{"formula": "diamond cubic silicon", "sg": "Fd3̄m", "case": "defect pair of a carbon substitutional and a tellurium substitutional (C_{Si}–Te_{Si}), charge 0, C3v symmetry, local vibrational mode: the only one, 2-fold degenerate", "xc": "PBEsol at r²SCAN's lattice", "harmonic vibrational frequency (64-site supercell, single k-point) [cm-1]": 789}
{"formula": "amorphous SiO2 with 4.1 OH per nm²", "case": "band of the symmetric C-H stretch of CH2 bonded to C and Si (one mode per cell) at the reacting site after the step O-H* + Si(nPr)(OMe)3 → O-Si(nPr)(OMe)2* + MeOH, 1.5 nm² cell", "xc": "r²SCAN+rVV10", "remark": "such values missed their lab check in r2SCAN+rVV10; one small patch, and a learned potential made the glass; the product may have lower forms", "ω_harm [cm-1]": 2991, "Morse-estimated fundamental ν01 [cm-1]": 2861, "harmonic frequency ω of the deuterated analog (D for H) [cm-1]": 2176}